1. Zr2I3Br3 (Pm), at 1.5 GPa: HSE06 calculated band gap 0.00 eV
2. Zn5S3Se2 (R3m, rhombohedral): PBE formation energy -0.75 eV per atom
3. GaIn2As3 (I-4m2, tetragonal): PBE+D3 formation energy -0.27 eV per atom
4. InSbSe2Te, atomically thin sheet, in the BiSbSe2Te lattice: PBE0@PBE (remark: doubtful) electron affinity 4.51 eV
5. TiZrSi4 (F222, orthorhombic), [100], [010] shear strain component = +4.5%: PET-MAD-S 1.6 (machine-learned potential) energy relative to the unstrained cell 6.615 meV/atom, shear stress 3.166 GPa
6. Pd2InSn (P4/mmm): PBEsol density 10.56 g/cm³, mean distance to the nearest neighbour 2.835 Å, lattice constant a 4.665 Å, lattice constant c 3.224 Å, mean distance from the Pd site to its 12 nearest neighbours 2.977 Å
7. fcc platinum: TPSS density of states within about 0.2 eV of the Fermi level 1.817 states/eV per atom, mean Fermi velocity 4.153 10⁵ m/s
8. TiSnSr2O6 (Fm-3m, cubic), pressure: 15 GPa: PBEsol (remark: doubtful) mean electron effective mass 2.92 electron masses
9. CoPt3Ni2Cu6 (Pmm2), -1.2% biaxial strain in the (100) plane: PBEsol lattice constant a 2.659 Å, lattice constant b 12.56 Å, lattice constant c 4.331 Å, density 13.12 g/cm³, mean distance to the nearest neighbour 2.516 Å, shortest distance from Ni to its first shell of neighbours 2.515 Å
10. sodium germanate (Na2GeO3) (Cmc21, orthorhombic), (001) biaxial strain, ε∥ = +2.25%, ε⊥ = 0: r²SCAN+D3(BJ) mean electron effective mass 0.43 electron masses
11. PbGe5 (P21, monoclinic), (001)-plane biaxial strain: -2%: PBEsol mean in-plane stress, positive in tension -2.475 GPa
12. BiInCo4 (P-6m2, hexagonal): SevenNet-0 (machine-learned potential) formation energy 0.34 eV per atom
13. HZO (HfZrO4) (Pmn21, orthorhombic), pressure: 20 GPa: r2SCAN volume 11.5 Å³ per atom
14. Hg-1223 (Cu3Ca2Ba2HgO8), (100) biaxial strain, ε∥ = +1.5%, ε⊥ = 0: PBE density of states within about 0.4 eV of the Fermi level 0.150 states/eV per atom
15. FeW (Cmmm, orthorhombic), +2% uniaxial deformation along [001]: revPBE density of states within about 0.4 eV of the Fermi level 0.727 states/eV per atom, largest spin moment on one atom 2.114 μB
16. V2HfO6 (C222, orthorhombic), NM calculation: PBE lattice constant a 5.601 Å, lattice constant b 10.34 Å, lattice constant c 6.398 Å, density 3.374 g/cm³, mean distance to the nearest neighbour 1.796 Å